DFT results

Task: estimate the LDA result for the (100) surface of AgCd2GaO4 (space group I-42m) (10.2 Å film) (remark: doubtful: it includes the strain energy of another functional's geometry).
Answer: E_surf 1.28 J m⁻²

Task: estimate the PET-OMat-S (machine-learned potential) result for the CuAg2Co2 (001) surface (space group C2/m, no. 12) (thickness t = 16.6 Å).
Answer: E_surf 1.16 J m⁻²

Q: What does PBEsol give for the Al4Cu5 (110) surface (space group I4/mmm, no. 139) (thickness t = 16.7 Å)?
A: The average DOS within approximately ±0.2 eV of the Fermi level is 0.360 states/eV per atom.

Task: estimate the HSE06 result for Na2CrO4 (space group I-42m).
Answer: theoretical band gap 4.65 eV